Within PBE0-D3(BJ)//ωB97X-D3(BJ), the gas-phase dissociative ionization e⁻ + Ti(OEt) → Ti⁺ + OEt + 2 e⁻ (remark: not checked against measurements; a ground state's spin is unsure; a structure keeps a stray imaginary mode) is found to have a 0 K thermochemical threshold energy of 10.51 eV.

A free-standing 0.73 nm thick (111) film of Mo [Im-3m] (8 atomic layers, with 5.8 F atoms/nm² adsorbed in an ordered layer on the top face, 300 K, current along [10-1]) was studied in PBEsol on rescaled r²SCAN geometries (remark: not checked against measurements), where its ballistic Landauer conductance per unit width at μ − E_F = -0.2 eV equals 5.45 G₀/nm, its ballistic Landauer conductance per unit width at μ − E_F = -0.1 eV equals 6.13 G₀/nm, its ballistic Landauer conductance per unit width at μ − E_F = +0.1 eV equals 4.81 G₀/nm and its ballistic Landauer conductance per unit width at μ − E_F = +0.2 eV equals 3.19 G₀/nm.